According to rev-vdW-DF2, Y3CBi (Cmmm) has an E$_{form}$ of -0.65 eV per atom.

At the r2SCAN meta-GGA level, monoclinic HgIn$_{4}$Te$_{3}$ (P2/c, No. 13) shows an intraband plasma energy at the r2SCAN level of 2.66 eV, a ρ(300 K) for 8 nm × 8 nm wire from r2SCAN of 157.0 μΩ-cm, a Ziman resistivity ρ$_{e}$-ph at T = 77 K (r²SCAN) of 28.72 μΩ-cm, a r2SCAN Drude scattering time τ at 300 K of 5.5 fs, a r2SCAN phonon-limited TCR at 300 K of 0.339 % per K and a r2SCAN electrical resistivity anisotropy ratio (max/min) of 1.19.

At the r2SCAN meta-GGA level, hexagonal Na$_{8}$O$_{6}$Sn (P6$_{3}$cm, No. 185) shows an average volume per atom of 15.0 Å^3/atom.

At the r2SCAN meta-GGA level, a (2 1 1) slab of A15 GaMo$_{3}$ (Pm-3n, No. 223) shows a work function of 4.23 eV.

According to r2SCAN+rVV10, monoclinic BiTe$_{3}$Y$_{3}$ (P2$_{1}$/m, No. 11) has a shear modulus G of 24 GPa and a modulus of elasticity of 61 GPa.

At the r2SCAN meta-GGA level, orthorhombic AlBa$_{4}$Si$_{3}$ (Pmm2, No. 25) shows a ρ$_{calc}$ of 4.13 g/cm^3, an energy relative to competing phases of 26 meV per atom, a cohesion energy of 3.68 eV per atom and a DOS at E$_{F}$ of 0.31 per eV per atom.

At the r2SCAN+U level, CaTa4VO12 (P1) (remark: without scattering by spins) shows a r2SCAN+U phonon thermal conductivity in the a direction at 300 K from Boltzmann transport theory of 4.06 W/(m·K), a b-axis κ$_{L}$ at 300 K from the phonon BTE with r2SCAN+U of 4.10 W/(m·K), a κ$_{ph}$ ∥ c (300 K, BTE, r2SCAN with Hubbard U) of 2.85 W/(m·K), a phonon thermal conductivity κ$_{ph}$ in the direction where it is highest, from the Boltzmann equation with r2SCAN+U at 300 K of 4.46 W/(m·K) and a directionally averaged isotopically pure lattice thermal conductivity κ$_{lat}$ at 300 K from the Boltzmann transport equation with r²SCAN+U of 3.67 W/(m·K).

At the Boltzmann equation in PET-MAD, on a structure that the potential relaxed and DFT didn't level, orthorhombic ordered Mg$_{0.75}$Zn$_{0.25}$S (Pmn2$_{1}$, No. 31) (temperature: 300) shows a relative coherence contribution to the lattice thermal conductivity at 300 K (BTE, machine-learned potential) of 1.40 %, a relative contribution of four-phonon processes to the scattering of heat-carrying modes at 300 K, from the Boltzmann transport equation with a machine-learned potential of 8.9 %, a phonon MFP at 50% of cumulative κ$_{L}$ at 300 K from the Boltzmann transport equation with an MLIP of 102.9 nm, a BTE-calculated a-axis lattice thermal conductivity κ$_{L}$ at T = 300 K using a machine learning potential (MLP) of 15.94 W/(m·K), a κ$_{ph}$,b (300 K, MLIP + BTE) of 13.83 W/(m·K) and a lattice contribution to the c-axis thermal conductivity at 300 K from Boltzmann transport theory with a machine learning potential (MLP) of 16.12 W/(m·K).

According to r2SCAN meta-GGA, a (0 0 1) slab of tetragonal GeSe$_{3}$Y$_{4}$ (I4/mmm, No. 139) has a surface energy γ of 0.68 J/m^2.

At the r2SCAN meta-GGA level, a (0 0 1) slab of orthorhombic B$_{2}$CoMo (Pnma, No. 62) shows a surface energy γ of 2.49 J/m^2.

According to r2SCAN meta-GGA, tetragonal MnO$_{4}$SnZn (P4$_{1}$22, No. 91) has an average volume per atom of 12.1 Å^3/atom.

At the r2SCAN meta-GGA level, tetragonal Cs$_{4}$O$_{5}$Te (I4, No. 79) shows an average volume per atom of 23.9 Å^3/atom.

According to r2SCAN meta-GGA, a (0001) slab of rhombohedral CrTe$_{6}$Ti$_{3}$ (R-3, No. 148) has a surface energy γ of 0.35 J/m^2.

At the r2SCAN meta-GGA level, rhombohedral Fe$_{6}$Ga (R-3m, No. 166) shows an E$_{form}$ of -0.07 eV per atom.

At the r2SCAN meta-GGA level, a (1 1 6) slab of tetragonal InSc$_{2}$Sn$_{3}$ (I4$_{1}$/amd, No. 141) shows a work function of 4.03 eV.

At the r2SCAN, quasi-harmonic to first order level, monoclinic O$_{8}$Ta$_{2}$Zn$_{3}$ (C2/c, No. 15) shows an average linear CTE at 300 K (r2SCAN) of 6.7 ppm/°C, a r2SCAN average linear TEC in the range 300–1000 K of 7.9 ppm/°C, a r2SCAN Grüneisen parameter γ at 300 K of 1.03 and a r2SCAN thermal pressure coefficient at 300 K of 2.93 MPa/K.

At the r2SCAN meta-GGA level, Li2MgCdP2 (I-42d) shows a shear modulus G of 43 GPa and a modulus of elasticity of 104 GPa.

At the r2SCAN meta-GGA level, Er4Pb2C (I4/mmm, no. 139) (remark: 4f moments left out) shows a magnetization M of 0.00 μ_B/atom.

At the HSE06 hybrid DFT level, cubic As$_{7}$BiGa$_{8}$ (F-43m, No. 216) shows an E$_{form}$ of -0.37 eV per atom.

At the r2SCAN meta-GGA level, a (0 1 0) slab of monoclinic AlCd$_{2}$CuS$_{4}$ (Cm, No. 8) shows an ionisation energy of 5.12 eV.

According to r2SCAN with the gap of HSE06, with independent particles, BaErAgS3 (C2/m) has an extinction coefficient κ of the film at a wavelength of 193 nm of 1.42 and a film refractive index at 193 nm of 2.52.

According to r2SCAN+rVV10, a (0001) slab of rhombohedral RuTa$_{8}$ (R-3, No. 148) has a work function of 3.85 eV.

At the r2SCAN meta-GGA level, a (1 0 -1) slab of monoclinic C$_{6}$TaTi$_{5}$ (C2/m, No. 12) shows a surface energy γ of 1.72 J/m^2.

According to Boltzmann equation in r2SCAN+U, with Ni's mass set to 184, inverse spinel Fe$_{2}$NiO$_{4}$ (Imma, No. 74) (temperature: 300, mass of: Ni, mass: 184.0) has a r2SCAN+U BTE mode-averaged phonon linewidth normalized by frequency at 300 K with mass substitution on one element of 1.36 %, a κ$_{C}$/(κ$_{P}$ + κ$_{C}$) at T = 300 K (phonon BTE, r2SCAN+U, mass substitution on one element) of 1.67 %, a four-phonon scattering fraction for heat-carrying phonons at 300 K (BTE, r2SCAN+U, one element's mass changed) of 4.3 % and a mean free path above which phonons carry half of the heat at 300 K (Boltzmann transport equation, r²SCAN+U, altered mass for one element) of 246.3 nm.